First-principles data

Formula & Space group & System & observed & Theory & Result \\
\hline
NiAs-type chromium antimonide & - & - & ordered moment 2.7 μB (hexagonal, for Cr, neutron diffraction) & DFT-PBEsol & electronic density of states near the Fermi level (within about 0.4 eV) 0.586 states/eV per atom; spin polarization near E$_F$ 34.46 %; maximum local spin moment 2.893 μB \\
Zr8C3N5 & P1 & - & - & DFT-PBEsol & electronic density of states near the Fermi level (within about 0.4 eV) 0.269 states/eV per atom \\
VCo2Al & Fm-3m & neutral V vacancy, 32-atom cell & - & DFT-r2SCAN & electronic density of states near the Fermi level (within about 0.4 eV) 0.479 states/eV per atom; total magnetization of the cell 11 μB; maximum local spin moment 1.045 μB \\
HfCo$_2$ & Fd-3m & - & - & DFT-r2SCAN & electronic density of states near the Fermi level (within about 0.4 eV) 0.715 states/eV per atom \\